DFT results

Calculations on MgRu5Zr4 in P4/mmm, no. 123 with r2SCAN (remark: metallic, and in good metals electrons carry most of the heat) yield a Pugh's ratio B/G of 2.06, a speed of longitudinal sound waves of 5.67 km/s, a S-wave velocity V_S of 3.08 km/s, an average speed of sound of 3.43 km/s, a θ_D of 398 K and a κ_L,min of 1.0 W/(m K).

Calculations on As3NaO12Sn2 in R-3c, no. 167 with r2SCAN yield a Pugh's ratio B/G of 2.16, a speed of longitudinal sound waves of 6.19 km/s, a S-wave velocity V_S of 3.31 km/s, an average speed of sound of 3.70 km/s, a θ_D of 448 K and a κ_L,min of 1.2 W/(m K).

Calculations on ErMo6Se8 in R-3, no. 148 with r2SCAN (remark: metallic, and in good metals electrons carry most of the heat) yield a Pugh's ratio B/G of 2.10, a speed of longitudinal sound waves of 4.23 km/s, a S-wave velocity V_S of 2.29 km/s, an average speed of sound of 2.55 km/s, a θ_D of 278 K and a κ_L,min of 0.66 W/(m K).

Calculations on Ti4MoBi in C2/m with r2SCAN (remark: metallic, and in good metals electrons carry most of the heat) yield a Pugh's ratio B/G of 2.00, a speed of longitudinal sound waves of 5.28 km/s, a S-wave velocity V_S of 2.89 km/s, an average speed of sound of 3.23 km/s, a θ_D of 368 K and a κ_L,min of 0.91 W/(m K).

Calculations on As3La8Sb3 in C2, no. 5 with r2SCAN+rVV10 (remark: metallic, and in good metals electrons carry most of the heat) yield a Pugh's ratio B/G of 1.94, a speed of longitudinal sound waves of 3.88 km/s, a S-wave velocity V_S of 2.14 km/s, an average speed of sound of 2.39 km/s, a θ_D of 229 K and a κ_L,min of 0.47 W/(m K).

With r2SCAN, we obtain for Au2Pd3Y in Cmmm, no. 65 (remark: metallic, and in good metals electrons carry most of the heat) a Pugh's ratio B/G of 2.85, a speed of longitudinal sound waves of 4.05 km/s, a S-wave velocity V_S of 1.98 km/s, an average speed of sound of 2.22 km/s, a θ_D of 256 K and a κ_L,min of 0.67 W/(m K).

With r2SCAN+rVV10, we obtain for Ca2HfSb4Sc in P2/m, no. 10 (remark: metallic, and in good metals electrons carry most of the heat) a Pugh's ratio B/G of 2.05, a speed of longitudinal sound waves of 4.03 km/s, a S-wave velocity V_S of 2.19 km/s, an average speed of sound of 2.45 km/s, a θ_D of 240 K and a κ_L,min of 0.51 W/(m K).

With r2SCAN, we obtain for Rh2SnZr in I4/mmm, no. 139 (remark: metallic, and in good metals electrons carry most of the heat) a Pugh's ratio B/G of 2.79, a speed of longitudinal sound waves of 5.22 km/s, a S-wave velocity V_S of 2.57 km/s, an average speed of sound of 2.89 km/s, a θ_D of 335 K and a κ_L,min of 0.88 W/(m K).

Calculations on CuPbSe3Tb in Pnma, no. 62 with r2SCAN yield a Pugh's ratio B/G of 2.02, a speed of longitudinal sound waves of 3.38 km/s, a S-wave velocity V_S of 1.84 km/s, an average speed of sound of 2.06 km/s, a θ_D of 211 K and a κ_L,min of 0.47 W/(m K).

Calculations on AgHfNi4 in F-43m, no. 216 with r2SCAN (remark: metallic, and in good metals electrons carry most of the heat) yield a Pugh's ratio B/G of 2.08, a speed of longitudinal sound waves of 5.35 km/s, a S-wave velocity V_S of 2.90 km/s, an average speed of sound of 3.23 km/s, a θ_D of 411 K and a κ_L,min of 1.1 W/(m K).

Calculations on CP3S4Sc8 in R-3m, no. 166 with r2SCAN (remark: metallic, and in good metals electrons carry most of the heat) yield a Pugh's ratio B/G of 1.40, a speed of longitudinal sound waves of 7.76 km/s, a S-wave velocity V_S of 4.70 km/s, an average speed of sound of 5.19 km/s, a θ_D of 594 K and a κ_L,min of 1.4 W/(m K).

Calculations on C8H17NO2 in P21, no. 4 with r2SCAN+rVV10 yield a Pugh's ratio B/G of 2.03, a speed of longitudinal sound waves of 4.65 km/s, a S-wave velocity V_S of 2.54 km/s, an average speed of sound of 2.83 km/s, a θ_D of 432 K and a κ_L,min of 1.4 W/(m K).

With r2SCAN, we obtain for BPPt6Sr2 in R-3m, no. 166 (remark: metallic, and in good metals electrons carry most of the heat) a Pugh's ratio B/G of 4.63, a speed of longitudinal sound waves of 3.77 km/s, a S-wave velocity V_S of 1.54 km/s, an average speed of sound of 1.75 km/s, a θ_D of 199 K and a κ_L,min of 0.56 W/(m K).

With r2SCAN, we obtain for Sr4Al6WO16 in I-43m a Pugh's ratio B/G of 1.89, a speed of longitudinal sound waves of 6.33 km/s, a S-wave velocity V_S of 3.52 km/s, an average speed of sound of 3.92 km/s, a θ_D of 463 K and a κ_L,min of 1.2 W/(m K).

Calculations on Cu2ZnSnSe4 in I-42m with r2SCAN yield a Pugh's ratio B/G of 2.41, a speed of longitudinal sound waves of 4.21 km/s, a S-wave velocity V_S of 2.17 km/s, an average speed of sound of 2.43 km/s, a θ_D of 255 K and a κ_L,min of 0.59 W/(m K).

Calculations on Ge2La2Sn in P4/mbm, no. 127 with r2SCAN (remark: metallic, and in good metals electrons carry most of the heat) yield a Pugh's ratio B/G of 3.10, a speed of longitudinal sound waves of 3.71 km/s, a S-wave velocity V_S of 1.76 km/s, an average speed of sound of 1.98 km/s, a θ_D of 198 K and a κ_L,min of 0.45 W/(m K).